DFT results

| Formula | Case | Method | Remark | Result |
|---|---|---|---|---|
| elementary step SiH$_4$* + * → SiH$_3$* + H* on Mo(110) | - | harmonic transition-state theory on r²SCAN+rVV10//rev-vdW-DF2 | the same calculation in rev-vdW-DF2 missed its lab check on barriers; it probably has a faster way to split; no saddle was found on the path | log10 of the forward rate constant in s⁻¹ (200 °C) 13.0; log10 of the forward rate constant in s⁻¹ (300 °C) 13.1; log10 of the forward rate constant in s⁻¹ (400 °C) 13.1; log10 of the backward rate constant in s⁻¹ (300 °C, per site at unit coverages) 9.3; log10 of the reaction probability per collision from the gas (300 °C) 0.0 |
| elementary step CH$_3$C(C)CH$_3$* + * → CH$_3$C(C)CH$_2$* + H* on Ru(10$\bar{1}$5) | - | harmonic transition-state theory on r²SCAN+rVV10//rev-vdW-DF2 | the same calculation in rev-vdW-DF2 missed its lab check on barriers | log10 of the forward rate constant in s⁻¹ (200 °C) 13.0; log10 of the forward rate constant in s⁻¹ (300 °C) 13.0; log10 of the forward rate constant in s⁻¹ (400 °C) 12.9; log10 of the backward rate constant in s⁻¹ (300 °C, per site at unit coverages) 6.0 |
| dissociation of adsorbed cyclo[C(CH$_2$CH$_3$)CH$_2$CH$_2$CH$_2$CH] into cyclo[C(CH$_2$CH$_3$)CH$_2$CH$_2$CHCH]* and H* on Ir(111) | - | harmonic transition-state theory on optB88-vdW//rev-vdW-DF2 | the same calculation in rev-vdW-DF2 missed its lab check on barriers | log10 of the forward rate constant in s⁻¹ (200 °C) 8.6; log10 of the forward rate constant in s⁻¹ (300 °C) 9.4; log10 of the forward rate constant in s⁻¹ (400 °C) 10.0; log10 of the backward rate constant in s⁻¹ (300 °C, per site at unit coverages) 5.9; log10 of the reaction probability per collision from the gas (300 °C) 0.0 |
| the reaction Sc(acac)* → Sc(CH3C(O)CHC(CH2)O)* + H* on Al/Sc-terminated Al3Sc(111) | acac: acetylacetonate | harmonic transition-state theory on optB88-vdW//rev-vdW-DF2 | the same calculation in rev-vdW-DF2 missed its lab check on barriers | log10 of the forward rate constant in s⁻¹ (200 °C) 5.6; log10 of the forward rate constant in s⁻¹ (300 °C) 6.8; log10 of the forward rate constant in s⁻¹ (400 °C) 7.6; log10 of the backward rate constant in s⁻¹ (300 °C, per site at unit coverages) 5.5 |
| surface reaction RhCl(PF3)2(ads) + H(ads) → Rh(PF3)2(ads) + HCl(ads) on Rh(111) | - | harmonic transition-state theory on optB88-vdW//rev-vdW-DF2 | the same calculation in rev-vdW-DF2 missed its lab check on barriers; probably too high; only an estimate, as no saddle converged | log10 of the forward rate constant in s⁻¹ (200 °C, per site at unit coverages) 0.2; log10 of the forward rate constant in s⁻¹ (300 °C, per site at unit coverages) 3.0; log10 of the forward rate constant in s⁻¹ (400 °C, per site at unit coverages) 5.0; log10 of the backward rate constant in s⁻¹ (300 °C, per site at unit coverages) 13.1 |